NaSr3RhO6 (space group R-3c) by DFT (r2SCAN) => heat of formation -2.27 eV per atom
Cs4Np3S8V (space group R-3m, No. 166) by r2SCAN+rVV10 => atomic volume 28.4 Å^3/atom
Br7ClNb3 (space group P3m1, No. 156) by r2SCAN+rVV10 => hole effective mass in the ab plane 6.7 m0, mh* (∥ c) 32 m0
Cu5Si (space group P-62m, No. 189) by DFT (r2SCAN) => color coordinate L* 84, CIELAB red-green coordinate a* -1, color parameter b* 16, chroma (C*ab) 16
BiHgI (space group C2/m, No. 12) by DFT (r2SCAN) => band gap Eg neglecting spin-orbit coupling (r2SCAN) 0.58 eV
Mn2MoNPt (space group P4/mmm, No. 123) by DFT (r2SCAN) => n(N 2p) per atom summed over filled states 4.2, centroid of the occupied N 2p PDOS (EF = 0) -6.42 eV
BaBiSn2Sr (space group Imm2, No. 44) by r2SCAN+rVV10 => real part ε1 of the complex permittivity for 633 nm light 5.1, absorptive part ε2 of the complex permittivity for 633 nm light 13
AgAlPd2 (space group P4/mmm, No. 123) by DFT (r2SCAN) => principal EFG component Vzz at the Al site -0.70 ×10²¹ V/m², Al quadrupolar asymmetry parameter ηQ 0.00, Al NQCC (absolute value) 2.50 MHz, frequency of the uppermost Al NQR line 0.749 MHz
Mn2Co4Sn2C (space group I4/mmm) by DFT (r2SCAN) => average net Bader charge per Mn atom 0.62 e, average net Bader charge per Co atom -0.11 e, average net Bader charge per Sn atom 0.23 e, average net Bader charge per C atom -1.27 e
CoSn4 (space group Fdd2, No. 43) by DFT (r2SCAN) => average Bader volume of Co 15.1 Å^3, average Bader volume of Sn 26.1 Å^3
Mg3Ga2Al3 (space group P63/mmc) by DFT (r2SCAN) => unscreened free-electron (Drude) plasma energy 4.65 eV, smallest eigenvalue of the unscreened plasma frequency tensor 4.30 eV, lowest-energy plasmon 13.60 eV, plasmonic quality factor −ε1/ε2 at 633 nm 0.78, solar absorptance αs (opaque) 22 %, visible light transmittance of a 10 nm film 10 %
Cs2CdTiS4 (space group Fddd) by r2SCAN+rVV10 => average net Bader charge per Cs atom 0.84 e, average net Bader charge per Cd atom 0.78 e, average net Bader charge per Ti atom 1.77 e, average net Bader charge per S atom -1.05 e